We ran collision-limit rate theory on PW6B95-D3(BJ)//ωB97X-D3(BJ) on the gas-phase conversion of HfH2I2 to HfH3I via protonolysis by H2 with release of HI (remark: the same calculation in ωB97M-V missed its lab check on rates; no saddle was found, and the real rate may be far lower) and found that its log10 of an upper bound on the rate constant in cm³ molecule⁻¹ s⁻¹ (100 °C, high-pressure limit) is -35.5, its log10 of an upper bound on the rate constant in cm³ molecule⁻¹ s⁻¹ (200 °C, high-pressure limit) is -29.7, its log10 of an upper bound on the rate constant in cm³ molecule⁻¹ s⁻¹ (300 °C, high-pressure limit) is -25.9 and its log10 of an upper bound on the rate constant in cm³ molecule⁻¹ s⁻¹ (400 °C, high-pressure limit) is -23.3.
We ran collision theory for hard spheres 5 Å across on the gas-phase protonolysis Hf(N(CH3)2)4 + HI → Hf(N(CH3)2)3I + HN(CH3)2 (remark: not checked against measurements; no saddle was found, and the real rate may be far lower) and found that its log10 of an upper bound on the rate constant in cm³ molecule⁻¹ s⁻¹ (100 °C, high-pressure limit) is -9.6, its log10 of an upper bound on the rate constant in cm³ molecule⁻¹ s⁻¹ (200 °C, high-pressure limit) is -9.6, its log10 of an upper bound on the rate constant in cm³ molecule⁻¹ s⁻¹ (300 °C, high-pressure limit) is -9.5 and its log10 of an upper bound on the rate constant in cm³ molecule⁻¹ s⁻¹ (400 °C, high-pressure limit) is -9.5.
We ran collision-limit rate theory on PW6B95-D3(BJ)//ωB97X-D3(BJ) on the metathesis reaction NbH3F2 + AlH3 → NbH4F + AlH2F in the gas phase (remark: not checked against measurements; no saddle was found, and the real rate may be far lower; the pair may be trapped as a complex) and found that its log10 of an upper bound on the rate constant in cm³ molecule⁻¹ s⁻¹ (100 °C, high-pressure limit) is -14.1, its log10 of an upper bound on the rate constant in cm³ molecule⁻¹ s⁻¹ (200 °C, high-pressure limit) is -12.8, its log10 of an upper bound on the rate constant in cm³ molecule⁻¹ s⁻¹ (300 °C, high-pressure limit) is -11.9 and its log10 of an upper bound on the rate constant in cm³ molecule⁻¹ s⁻¹ (400 °C, high-pressure limit) is -11.3.
We ran collision-limit rate theory on ωB97M-V//ωB97X-D3(BJ) on the metathesis reaction WOF4 + Al(CH3)2Cl → WOClF3 + Al(CH3)2F in the gas phase (remark: not checked against measurements; no saddle was found, and the real rate may be far lower; a second search found a slower path, over a saddle) and found that its log10 of an upper bound on the rate constant in cm³ molecule⁻¹ s⁻¹ (100 °C, high-pressure limit) is -9.8, its log10 of an upper bound on the rate constant in cm³ molecule⁻¹ s⁻¹ (200 °C, high-pressure limit) is -9.7, its log10 of an upper bound on the rate constant in cm³ molecule⁻¹ s⁻¹ (300 °C, high-pressure limit) is -9.7 and its log10 of an upper bound on the rate constant in cm³ molecule⁻¹ s⁻¹ (400 °C, high-pressure limit) is -9.6.
We ran collision theory for hard spheres 5 Å across on the gas-phase abstraction MoHCp(CO)3 + O → MoCp(CO)3 + OH (remark: not checked against measurements; no saddle was found, and the real rate may be far lower; the pair may be trapped as a complex) and found that its log10 of an upper bound on the rate constant in cm³ molecule⁻¹ s⁻¹ (100 °C, high-pressure limit) is -9.2, its log10 of an upper bound on the rate constant in cm³ molecule⁻¹ s⁻¹ (200 °C, high-pressure limit) is -9.2, its log10 of an upper bound on the rate constant in cm³ molecule⁻¹ s⁻¹ (300 °C, high-pressure limit) is -9.2 and its log10 of an upper bound on the rate constant in cm³ molecule⁻¹ s⁻¹ (400 °C, high-pressure limit) is -9.1.
When the insertion channel of the gas-phase SiF2 + IrCl3 reaction leading to Ir(SiClF2)Cl2 is calculated with collision theory for hard spheres 5 Å across (remark: not checked against measurements; no saddle was found, and the real rate may be far lower; may be far slower at low pressure), the log10 of an upper bound on the rate constant in cm³ molecule⁻¹ s⁻¹ (100 °C, high-pressure limit) is -9.5, the log10 of an upper bound on the rate constant in cm³ molecule⁻¹ s⁻¹ (200 °C, high-pressure limit) is -9.5, the log10 of an upper bound on the rate constant in cm³ molecule⁻¹ s⁻¹ (300 °C, high-pressure limit) is -9.4 and the log10 of an upper bound on the rate constant in cm³ molecule⁻¹ s⁻¹ (400 °C, high-pressure limit) is -9.4.
When the gas-phase oxidative addition Rh(EtCp)(CO) + SiH2Cl2 → RhH(SiHCl2)(EtCp)(CO) is calculated with collision theory for hard spheres 5 Å across (remark: not checked against measurements; no saddle was found, and the real rate may be far lower; one step's saddle wasn't found in DFT; may be far slower at low pressure), the log10 of an upper bound on the rate constant in cm³ molecule⁻¹ s⁻¹ (100 °C, high-pressure limit) is -9.6, the log10 of an upper bound on the rate constant in cm³ molecule⁻¹ s⁻¹ (200 °C, high-pressure limit) is -9.5, the log10 of an upper bound on the rate constant in cm³ molecule⁻¹ s⁻¹ (300 °C, high-pressure limit) is -9.5 and the log10 of an upper bound on the rate constant in cm³ molecule⁻¹ s⁻¹ (400 °C, high-pressure limit) is -9.4.
When the gas-phase protolysis Cu(P(CH3)3)(acac) + HCOOH → Cu(P(CH3)3)(HCOO) + Hacac (Hacac: acetylacetone (enol), acac: acetylacetonate) is calculated with collision-limit rate theory on ωB97M-V//ωB97X-D3(BJ) (remark: this method missed its lab check on rates; no saddle was found, and the real rate may be far lower), the log10 of an upper bound on the rate constant in cm³ molecule⁻¹ s⁻¹ (100 °C, high-pressure limit) is -9.7, the log10 of an upper bound on the rate constant in cm³ molecule⁻¹ s⁻¹ (200 °C, high-pressure limit) is -9.6, the log10 of an upper bound on the rate constant in cm³ molecule⁻¹ s⁻¹ (300 °C, high-pressure limit) is -9.5 and the log10 of an upper bound on the rate constant in cm³ molecule⁻¹ s⁻¹ (400 °C, high-pressure limit) is -9.4.
We ran collision theory for hard spheres 5 Å across on the gas-phase abstraction Si(CH3)3(N(CH3)2) + Cl → Si(CH3)3(N(CH2)(CH3)) + HCl (remark: not checked against measurements; no saddle was found, and the real rate may be far lower) and found that its log10 of an upper bound on the rate constant in cm³ molecule⁻¹ s⁻¹ (100 °C, high-pressure limit) is -9.4, its log10 of an upper bound on the rate constant in cm³ molecule⁻¹ s⁻¹ (200 °C, high-pressure limit) is -9.3, its log10 of an upper bound on the rate constant in cm³ molecule⁻¹ s⁻¹ (300 °C, high-pressure limit) is -9.3 and its log10 of an upper bound on the rate constant in cm³ molecule⁻¹ s⁻¹ (400 °C, high-pressure limit) is -9.2.